Calculated properties

bare (001) surface of the monoclinic polymorph of HfO2, ordered monolayer of the carboxylic acid C12H22O2 (R-COOH → RCOO* + H*, R = undec-10-enyl, H* on a surface anion), coverage 2.53 molecules nm⁻², 2 per surface cell by optB88-vdW on rev-vdW-DF2 geometries (remark: this kind of calculation missed its lab check; such changes were mostly too negative; the surface may rebuild to a lower form; includes a rearrangement of the surface) => work function change upon coating (vacuum level shift, no band bending) -1.48 eV
Hf_i in amorphous HfO2, charge state +4, E_F at midgap, averaged over the lowest-energy site of each cell by HSE06 on r²SCAN geometries (remark: not checked against measurements; a learned potential made the glass; the glass settled further in some cells) => solution energy (atomic Hf reference) -11.27 eV
an O vacancy near the interface of nitrided SiO2 on Si(001), 0.9 Å into the Si from interface 1, at a site bonded to 2 Si by HSE (remark: one site in one model; one charge is only metastable; this method missed its lab check) => ε(0/-1) − E_VBM, Si 2.99 eV, (0/-1) charge transition level below the CBM of Si -1.87 eV, trap energy E_T − E_V for the 0/-1 transition, with respect to the a-SiO2 valence band 6.81 eV, (0/-1) charge transition level below the CBM of amorphous SiO2 0.67 eV, ε(0/-2) − E_VBM, Si 2.26 eV, (0/-2) charge transition level below the CBM of Si -1.13 eV
amorphous 1:3:2 indium-gallium-zinc oxide, Ga atom (neighbours O at 1.84, 1.88, 2.05 and 2.08 Å; H at 1.63 Å; nearest metal Zn at 2.89 Å; 1.63 Å from the defect) at an O vacancy holding two H (charge 0; as two H on metals; the missing O was bonded to 2 Ga and 2 Zn; nearest metals Zn at 1.9 Å, Ga at 2.0 Å, Ga at 2.1 Å, Zn at 2.4 Å and Zn at 3.4 Å) by r²SCAN (remark: such values missed their lab check; a learned potential made the glass) => ⁷¹Ga quadrupolar coupling constant C_Q 16.6 MHz, electric field gradient asymmetry parameter 0.11